Calculated properties

Crystal	Case	Method	Remark	Result
a-Hf$_{0.5}$Zr$_{0.5}$O$_{2}$ on a-SiO$_{2}$	O atom (bonded to 3 Zr at 2.06 to 2.16 Å; 2.2 Å from the defect's centre; 5.6 Å into the amorphous Hf0.5Zr0.5O2 from the interface) at interstitial H (charge +1; 4.6 Å into the amorphous Hf0.5Zr0.5O2 from the interface) in a stack	HSE06 ΔSCF	atoms' shifts narrowly missed their lab check; one small model of the interface	O 1s core-level shift (CLS) referenced to the same atom in the defect-free cell 0.23 eV
bare Rh(111)	O atom (bonded to 3 Rh of the surface) of the adsorbed product of the step OMe* → O* + CH3* (earlier: OMe is adsorbed alone), coverage 1.01 per nm²	PBEsol ΔSCF on r²SCAN+rVV10 geometries	not checked against measurements; the product may have lower forms	core-level O 1s binding-energy shift (relative to O bonded to H and C in gaseous MeOH, after adding the adsorbate-free surface's work function) -3.77 eV
amorphous In-Zn oxide (In:Zn = 2:1)	hydroxyl's O at interstitial H (charge -1; with two electrons trapped on metals)	r²SCAN ΔSCF	a learned potential made the glass; without the cell's charged background, about 0.2 eV higher per unit of positive charge; most sites may ionize in a larger cell; some sites aren't minima in HSE06; most sites include a lasting rearrangement of the glass; most sites are probably less stable than at charge +1	O 1s core-level binding energy shift relative to the O average in the defect-free film, averaged over the 3 sites bonded to 1 In and 1 Zn 0.85 eV; O 1s core-level binding energy shift relative to the O average in the defect-free film, averaged over the 9 sites bonded to 1 In and 2 Zn 1.22 eV
hydroxylated anatase TiO2(001), with 4.7 terminal OH per nm²	O atom (in C3H8O2Ti; bonded to H and Ti; accepting an H bond from O, donating an H bond to O) of the adsorbed product of the step (O)2Ti(OiPr)2* + H2O → (O)2Ti(OH)(OiPr)* + iPrOH (earlier: Ti(OiPr)4 binds at O-H and loses OiPr as iPrOH, then the grafted group loses OiPr as iPrOH to another O-H), coverage 0.78 per nm²	PBEsol ΔSCF on r²SCAN+rVV10 geometries	not checked against measurements; the real surface's full reconstruction is left out; the product may have lower forms	shift in O 1s core ionisation energy relative to oxygen attached to 2 H in H$_{2}$O gas -3.36 eV
monoclinic HfO2(001) on amorphous SiO2	O atom (bonded to 1 H at 0.98 Å and 2 Hf at 2.04 to 2.17 Å; bonded to the added H; 0.7 Å into the monoclinic HfO2 from the interface) at interstitial H (charge +1; 0.2 Å into the monoclinic HfO2 from the interface) in a stack	PBEsol ΔSCF on HSE06 geometries	atoms' shifts narrowly missed their lab check; one small model of the interface	shift in the oxygen 1s binding energy from its average in the interior of the monoclinic HfO$_{2}$ in the structure without the defect 1.68 eV; O 1s core-level shift in the initial-state approximation, referenced to the average over interior sites of defect-free m-HfO$_{2}$ 0.88 eV; O 1s core-level shift due to final-state effects, taking as reference the mean line inside the defect-free monoclinic HfO$_{2}$ layer 0.80 eV
amorphous In-Ga-Zn oxide (In:Ga:Zn = 1:4:1)	O atom (neighbours Ga at 1.91 Å (which has 5 O), Ga at 1.97 Å (6 O), Ga at 2.02 Å (5 O), Zn at 2.17 Å (5 O)), defect-free, quenched sample 7	HSE06 ΔSCF on r²SCAN geometries	not checked against measurements; a learned potential made the glass	O 1s chemical shift in binding energy, referenced to the average of all O sites in the defect-free film -0.71 eV
amorphous Al2O3 with 7.2 OH per nm²	O atom (bonded to C, and to Al of the surface; accepting an H bond from O) of intact adsorbed 2,2,6,6-tetramethyl-3,5-heptanedione (enol), coverage 0.45 per nm²	HSE06 ΔSCF on r²SCAN+rVV10 geometries	not checked against measurements; one small patch, and a learned potential made the glass; the surface is metastable, as it has a lower form	core-level O 1s binding-energy shift (relative to O bonded to C in gaseous Hthd) 0.61 eV
a-HfO$_{2}$ on a-Al$_{2}$O$_{3}$	O atom (bonded to 3 Al at 1.74 to 1.88 Å; 2.5 Å from the defect's centre; 2.0 Å into the amorphous Al2O3 from the interface) at an O vacancy (charge +2; 0.1 Å into the amorphous Al2O3 from the interface) in a stack	r²SCAN ΔSCF on HSE06 geometries	atoms' shifts narrowly missed their lab check; one small model of the interface; includes a wider rearrangement of the stack; atoms move off their sites; a lower structure may be missing	O 1s core-level shift (CLS) referenced to the same atom in the defect-free cell 0.45 eV
pristine C54 TiSi$_{2}$(001)	O atom (bonded to S, and to Si and Ti of the surface) of intact adsorbed SO2, coverage 0.64 × 10¹⁴ cm⁻²	PBEsol ΔSCF on r²SCAN+rVV10 geometries	not checked against measurements; the thin slab distorts; the surface is metastable, as it has a lower form; at best metastable, as a reacted form is lower	O 1s binding energy shift relative to O bonded to S in gas-phase SO$_{2}$ (work function of the adsorbate-free surface added) -4.01 eV
SiO$_{2}$/4H-SiC(11-20) structure after nitridation	O atom (bonded to 2 Si at 1.64 Å with an angle of 122°; 6.2 Å from the defect's centre; 3.8 Å into the amorphous SiO2 from the interface) at interstitial H (charge +1; 0.1 Å into the amorphous SiO2 from the interface) in a stack	HSE06 ΔSCF	atoms' shifts narrowly missed their lab check; one small model of the interface	O 1s core-electron binding energy shift (ΔCEBE), zeroed at the interior average of the amorphous SiO$_{2}$ film without the defect 0.47 eV
amorphous Al2O3 on amorphous InGaZn4O7	O atom (bonded to 1 H at 0.99 Å, 1 Zn at 1.97 Å and 1 In at 2.16 Å; bonded to the added H; 6.3 Å into the amorphous InGaZn4O7 from the interface) at N on O's site with added H (charge +3; spin moment 1 μB; 5.8 Å into the amorphous InGaZn4O7 from the interface) in a stack	r²SCAN ΔSCF on HSE06 geometries	atoms' shifts narrowly missed their lab check; one small model of the interface; the mean of any spin-split line; includes a wider rearrangement of the stack; atoms move off their sites	O 1s core-level shift (CLS) referenced to the same atom in the defect-free cell 2.14 eV
amorphous Ga-Zn oxide (Ga:Zn = 2:1)	O atom (of a hydroxyl; neighbours Ga at 1.84 Å (which has 4 O), Zn at 1.89 Å (4 O); H at 0.987 Å; 0.99 Å from the defect) at interstitial H (charge +1; as a hydroxyl; nearest metals Zn at 2.4 Å, Ga at 2.5 Å, Ga at 2.8 Å, Ga at 2.8 Å and Ga at 2.9 Å)	HSE06 ΔSCF on r²SCAN geometries	a learned potential made the glass; includes a lasting rearrangement of the glass; without the cell's charged background, about 0.2 eV higher per unit of positive charge	O 1s chemical shift in binding energy, referenced to the average of all O sites in the defect-free film 1.44 eV
HfO2 on Si(001)	O atom (bonded to 1 H at 0.97 Å, 1 Si at 1.76 Å and 1 Hf at 2.22 Å; bonded to the added H; 0.8 Å into the amorphous HfO2 from the interface) at an O vacancy with added H (charge +3; 0.5 Å into the amorphous HfO2 from the interface) in a stack	r²SCAN ΔSCF on HSE06 geometries	atoms' shifts narrowly missed their lab check; one small model of the interface; includes a wider rearrangement of the stack; atoms move off their sites; the passivant doesn't stay bonded at the defect	O 1s core-level shift (CLS) referenced to the same atom in the defect-free cell 3.95 eV
hexagonal La$_{2}$O$_{3}$ with a bare (0001) surface	surface O atom (bonded to 4 La; 1.1 Å below the adsorbate-free surface's top heavy atom) beside reacted SiH2I2 (split into H2ISi (on La and O) and I (on La)), coverage 0.83 × 10¹⁴ cm⁻²	PBEsol ΔSCF on r²SCAN+rVV10 geometries	its lab check passed, but had no case like this; the substrate's O line converged slowly; other products may be lower; a little less sure, as it converged slowly	XPS chemical shift of O 1s from the substrate component -0.29 eV
amorphous Al$_{2}$O$_{3}$ sandwiched between TaN(001) electrodes with 4.8 additional O atoms/nm²	added O atom (bonded to 1 Ta at 1.77 Å and 1 Al at 1.91 Å with an angle of 168°; 2.0 Å into the amorphous Al2O3 from the electrode's outer plane) at interstitial O (2.0 Å into the amorphous Al2O3 from the electrode's outer plane) in a stack	PBEsol ΔSCF on r²SCAN geometries	atoms' shifts narrowly missed their lab check; one small model of the interface; the stack has a lower, rebuilt form; includes a wider rearrangement of the stack; atoms move off their sites; the shift's zero is unsure by a few tenths of an eV	O 1s core-level shift relative to the mean binding energy 3 to 5.5 Å from the metal in defect-free amorphous Al$_{2}$O$_{3}$ -1.55 eV; O 1s binding energy shift due to initial-state effects, taking as reference the mean line 3 to 5.5 Å from the metal in the defect-free amorphous Al$_{2}$O$_{3}$ layer 0.00 eV; final-state term of ΔE$_{B}$(O 1s) relative to the mean E$_{B}$ at 3–5.5 Å from the metal in defect-free amorphous Al$_{2}$O$_{3}$ -1.55 eV
a-SiO$_{2}$ terminated by OSi(CH3)3 (2.1 nm⁻²) and OH (2.1 nm⁻²)	O atom (in O3; bonded to O, and to Si of the surface) of reacted O3 (turned into CH3O3 (with CH3 from the slab, on Si)), coverage 0.69 × 10¹⁴ cm⁻²	HSE06 ΔSCF on r²SCAN+rVV10 geometries	not checked against measurements; one small patch, and a learned potential made the glass; the surface is metastable, as it has a lower form; other products may be lower	O 1s core-electron binding energy shift (ΔCEBE) relative to O bound to O in an isolated O$_{3}$ molecule -4.13 eV